Calculated properties

Q: What does HSE06-D3(BJ)//r2SCAN+rVV10 give for the reaction Al* + 3 H(Me2amd)(g) → Al vacancy holding 3 H + Al(Me2amd)3(g) (Me2amd = N,N'-dimethylacetamidinate) at a top Al atom (originally bonded to 3 O) on bare (0001) face of alpha-phase Al<sub>2</sub>O<sub>3</sub> (1.37 nm² supercell) (remark: r2SCAN+rVV10 missed its lab check on which materials etch)?
A: The overall ΔE per removed atom is -0.92 eV.